Computed values

With RPBE//rev-vdW-DF2, we obtain for the reaction Ir(MeCp)(cod)* → Ir(cod)* + (MeCp)* on Ir(211) precovered with 5.5 H per nm² (1.82 nm² cell, cod: 1,5-cyclooctadiene) (remark: any barrier to entering the layer is left out) an energy of the transition state relative to the gas-phase reactant of 0.20 eV.

With r2SCAN+rVV10//rev-vdW-DF2, we obtain for the reaction Mo(PhEt)2* → Mo(PhEt)* + PhEt* on Mo(321) precovered with 0.6 PhEt per nm² (1.67 nm² cell, PhEt: ethylbenzene) (remark: the same calculation in rev-vdW-DF2 missed its lab check on clean surfaces' barriers; any barrier to entering the layer is left out) an energy of the transition state relative to the gas-phase reactant of -5.66 eV.

Calculations on the reaction HCOOH* → HCO* + OH* on Ru(0001) precovered with 1.3 dmbd per nm² (1.59 nm² cell, dmbd: 2,3-dimethylbutadiene) with optB88-vdW//rev-vdW-DF2 (remark: the same calculation in rev-vdW-DF2 missed its lab check on clean surfaces' barriers; any barrier to entering the layer is left out) yield an energy of the transition state relative to the gas-phase reactant of -0.68 eV.

With RPBE//rev-vdW-DF2, we obtain for the reaction Ru(Me-amd)2(CO)2* → Ru(Me-amd)2(CO)* + CO* on Al-terminated RuAl(100) precovered with 22.3 Ru per nm² (1.61 nm² cell, Me-amd: N,N'-dimethylacetamidinate) (remark: the program warned about an electronic state; the search may have missed a lower arrangement of the layer) an energy of the transition state relative to the gas-phase reactant of -2.65 eV.